First-principles data

Compound & Space group & System & experimental value & Functional & Remark & Result \\
\hline
InGa3PSb3 & Pmm2 & - & - & PET-OMat-S (machine-learned potential) & without LO-TO splitting & highest optical phonon frequency at Γ 287 cm⁻¹ \\
LuNbO4 & Cmcm & - & - & HSE06+BSE & doubtful & Eb (lowest direct exciton) 1.089 eV; first bright exciton energy EX 4.867 eV; refractive index at 589 nm including excitonic effects 2.003 \\
H-phase Ti2AlN & - & uniaxial [1-100] strain of -2% & - & DFT (PBEsol) & - & softest optical mode frequency at q = 0 (negative if unstable) 105.3 cm⁻¹ \\
Ta2Mo3W & Cmmm & - & - & PBEsol+DMFT & - & maximum long-time d-shell magnetic moment in the paramagnetic phase 0.047 μ_B; highest instantaneous on-site magnetic moment of the d electrons 1.726 μ_B; quasiparticle mass enhancement factor m*/mb 1.057 \\
BeHgZn2Te4 & I-4 & - & - & DFT (r2SCAN) & doubtful & CBM effective mass 0.12 m₀ \\
RbK2Ag3Sb2 & R-3m & - & - & DFT (r2SCAN) & without LO-TO splitting & highest optical phonon frequency at Γ 200 cm⁻¹ \\
Sb4Se2S & R-3m & at 1.5 GPa & - & rVV10 & - & softest optical mode frequency at q = 0 (negative if unstable) 32.42 cm⁻¹ \\
Hg5S3Te2 & Imm2 & cell parameters taken from Cd5S3Te2 & - & DFT (r2SCAN) & - & mean nearest-neighbor separation 2.597 angstrom; average nearest-neighbor distance at the 4-coordinate Hg site 2.668 angstrom \\
Ga8PAs3Sb4 & R3m & - & - & PET-MAD-S 1.6 (machine-learned potential) & - & compression modulus 57 GPa \\
Ag2CdSnS4 & I-42m & - & Ag2CdSnS4 (phase not stated): formation enthalpy -383.3 kJ/mol (298 K) & DFT-LDA & - & E_form -0.40 eV atom⁻¹ \\
Lu2Ni2GeSi & P-6m2 & - & - & DFT (PBEsol) & - & compression modulus 120 GPa \\
Rb3ClBr2 & P-3m1 & pressurized to 0.5 GPa & - & DFT (PBEsol) & - & εs 5.1 \\
Zn2PdNi & P4/mmm & - & - & DFT (PBEsol) & - & E_form -0.39 eV atom⁻¹ \\
Pb3MgZnTe5 & R3m & - & - & PET-OMat-S (machine-learned potential) & - & softest optical mode frequency at q = 0 (negative if unstable) 17.15 cm⁻¹ \\
WCoGe & P63mc & - & - & DFT (PBEsol) & - & c33 276.4 GPa; c44 74.72 GPa; isotropically averaged Drude plasma energy 3.275 eV; ħω_p,ab 3.006 eV; ωp ∥ c 3.757 eV; direction-averaged ρλ 11.76 10⁻¹⁶ Ω m² \\
AgAu2TeSe3Br & Cm & - & - & SCAN & doubtful: it includes the strain energy of another functional's geometry & E_form -0.06 eV atom⁻¹ \\
MgHgZn3Te5 & R3m & - & - & PBEsol+D3 & - & calculated smallest direct gap 0.585 eV \\
ZrSi2Ge & I4/mmm & - & - & HSEsol & - & N(E) within ~0.2 eV of EF 0.455 states/eV per atom; avg. Fermi velocity vF 6.056 10⁵ m/s \\
CrB-type TaB & - & - & - & DFT (r2SCAN) & - & maximum first-shell bond length around tantalum 2.560 angstrom \\
chalcopyrite MgSiAs2 & I-42d & pressurized to 2 GPa & - & r2SCAN+D3(BJ)-ATM & - & εs 10.5 \\
Be2SnSiAs4 & I-4 & biaxial ε∥ = -0.8%, (110) plane & - & PET-OMat-S (machine-learned potential) & - & E_strained − E_unstrained 1.251 meV/atom; avg. in-plane stress (+ = tension) -1.217 GPa \\
BaCaAu2 & P4/mmm & - & - & hybrid DFT (HSE06) & - & softest optical mode frequency at q = 0 (negative if unstable) 54.34 cm⁻¹ \\
GaSb4P2As3 & I-4m2 & - & - & r2SCAN+rVV10 & - & calculated band gap 0.00 eV \\
Sc2S & P63mc & - & - & DFT-LDA & - & volume per atom 19.4 Å³ per atom \\
InAlSe2 & Cc & - & - & mTASK & - & CBM effective mass 0.27 m₀ \\
Li6YLuBi4 & C2/m & - & - & PET-OMAD-S (machine-learned potential) & - & volume per atom 21.9 Å³ per atom \\
InAl4As3Sb2 & Imm2 & - & - & DFT (PBEsol) & - & polycrystalline longitudinal sound velocity 4.861 km/s; S-wave velocity of the polycrystalline material 2.696 km/s; θD^el 300.3 K \\
HfSe & P63/mmc & - & - & DFT (PBEsol) & - & ρ 11.46 g/cm3; mean nearest-neighbor separation 2.703 angstrom; unit-cell edge length a 3.411 angstrom; cell length c 7.405 angstrom; average nearest-neighbor distance at the 6-coordinate Hf site 2.703 angstrom \\
In3GaP3As & Cm & - & - & MACE-MPA-0 (machine-learned potential) & without LO-TO splitting & highest optical phonon frequency at Γ 327 cm⁻¹ \\
Pb2SbAsO4I2 & Amm2 & - & - & vdW-DF3-opt1 & - & CBM effective mass 0.30 m₀ \\
NbTaC & P21/m & - & - & DFT (r2SCAN) & - & volume per atom 14.0 Å³ per atom \\
BaSr2Ti3O9 & P4/mmm & - & - & DFT (PBEsol) & without LO-TO splitting & highest optical phonon frequency at Γ 766 cm⁻¹ \\